Within PBE, monoclinic HfTaC2 (space group #6) is found to have a density of states within about 0.4 eV of the Fermi energy of 0.254 states/eV per atom.